SiGe7 (P-43m); DFT-LDA; V/N: 21.5 A^3/atom
CoPtNi (P3m1), +1.5% uniaxial strain along [11-20]; EAM (force field); V/N: 12.3 A^3/atom